Crystal; Symmetry; Method; Compression modulus [GPa]
Pt₂NiTa; No. 139; r2SCAN; 276
Nb4MoSe9S; R3m; r2SCAN+rVV10; 47
Pd₃LaS₄; No. 223; r2SCAN; 108
Mo₂TlO₂Cl₇; No. 2; r2SCAN+U+rVV10; 18
Co₃ScB₂; No. 191; r2SCAN; 226
Rh₅Mn₂SiB₂; No. 127; r2SCAN; 234
Ga₂MgSe₄; No. 121; r2SCAN+rVV10; 44
NbAgS₃; No. 63; r2SCAN; 88
CaNiRh; Imma; r2SCAN; 114
IrRhLa₃; No. 12; r2SCAN; 56
Cr3Rh5; Amm2; r2SCAN; 208
HoLiP₄O₁₂; No. 15; r2SCAN; 62
PtIr₂RhLa₆; No. 146; r2SCAN; 49
Ce3Ru4Al12; P63/mmc; r2SCAN; 121
CoPd2Te2; Ibam; r2SCAN; 99
Ba3SrCu2; C2/m; r2SCAN+rVV10; 12
SrFeF4; I4/mcm; r2SCAN+U; 69
InCaBr₃; No. 63; r2SCAN+rVV10; 24
Ga₅Ni₂Hf; No. 139; r2SCAN; 130
Al₆NiLa; No. 123; r2SCAN; 91
Pd₂Ba₂SbAs; No. 187; r2SCAN+rVV10; 62
Ag₄CuPd₅; No. 123; r2SCAN; 145
K₂SnB₂O₆; No. 166; r2SCAN; 85
GaPd₄Sc₂Si; No. 38; r2SCAN; 143